First-principles data

compound; space group; case; method; remark; result
hafnium zirconium titanium oxide (HfZrTi2O8); No. 35; +1% [100] uniaxial strain; PET-MAD-S 1.6 (machine-learned potential); -; "strain-induced change in total energy 1.398 meV/atom; tension-positive uniaxial stress 3.836 GPa"
argutite (GeO2); -; +2.25% (001) biaxial strain; PBE; -; "strain-induced change in total energy 8.032 meV/atom; mean in-plane normal stress in the tension-positive convention 5.926 GPa"
HfGe2Si3N8; No. 8; +2.4% [001] uniaxial strain; PET-OMat-S (machine-learned potential); -; "strain-induced change in total energy 6.373 meV/atom; tension-positive uniaxial stress 8.166 GPa"
hafnium titanium nitride (Hf2TiN3); No. 71; +1.6% biaxial strain parallel to (001), zero out-of-plane strain; PET-OMat-S (machine-learned potential); -; "strain-induced change in total energy 10.25 meV/atom; mean in-plane normal stress in the tension-positive convention 8.889 GPa"
In3Ga3Al2As8; P3m1; +2.4% biaxial strain in the (0001) plane, other dimensions held; PBE; -; "strain-induced change in total energy 12.20 meV/atom; mean in-plane normal stress in the tension-positive convention 3.045 GPa"
titanium oxide (TiO2); No. 152; +1% [11-20] uniaxial strain; PBE; -; "strain-induced change in total energy 0.305 meV/atom; tension-positive uniaxial stress 0.510 GPa"
magnesium zinc oxide (MgZnO2); No. 123; +1.5% biaxial strain parallel to (001), zero out-of-plane strain; PBEsol; -; "strain-induced change in total energy 4.714 meV/atom; mean in-plane normal stress in the tension-positive convention 5.420 GPa"
HfSi5C4Ge2; No. 25; -1.6% (100) biaxial strain; PBE; doubtful; strain-induced change in total energy 6.730 meV/atom
HfZrTaNb2N5; No. 44; +1.2% [001]/[100] shear strain; PET-OMat-S (machine-learned potential); -; "strain-induced change in total energy 1.014 meV/atom; tangential stress 2.330 GPa"
beta-quartz SiO2; -; -1.2% (10-10) biaxial strain; optB88-vdW; -; "strain-induced change in total energy 2.277 meV/atom; mean in-plane normal stress in the tension-positive convention -2.178 GPa"
perovskite CsCdF3; -; -2.4% biaxial strain parallel to (001), zero out-of-plane strain; PBEsol; -; "strain-induced change in total energy 11.17 meV/atom; mean in-plane normal stress in the tension-positive convention -4.372 GPa"
NaBiTi2O6; R3; +1.6% uniaxial strain along [0001], other dimensions held; r2SCAN; -; "strain-induced change in total energy 1.637 meV/atom; tension-positive uniaxial stress 2.750 GPa"